First-principles data

* cluster of 2 Nb atoms on adsorbate-free Si(100) in the p(2×2) buckled-dimer reconstruction, most favorable adsorption geometry found, cluster unreacted with the surface: DFT (PBEsol) (remark: the same calculation in r2SCAN+rVV10 missed its lab check; may include a change of the surface itself; rests on an intact structure that is metastable against reacting with the surface) energy per atom relative to the bulk metal 1.18 eV
* a 3-atom Pt cluster on β-Si3N4(10-10) with 4.5 NH2 and 4.5 NH per nm², lowest form found, unreacted with the surface: rev-vdW-DF2 (remark: the same calculation in r2SCAN+rVV10 missed its lab check; may include a change of the surface itself) energy per atom relative to the bulk metal 1.94 eV